Calculated properties

O_i at the Σ5(310)[001] STGB in L1_2 Al3Sc, solute coverage 0.95 atoms/nm² by r2SCAN meta-GGA (remark: not checked against measurements) => ΔE_seg, most stable site, referenced to the like site in bulk Al3Sc (negative for binding) -0.92 eV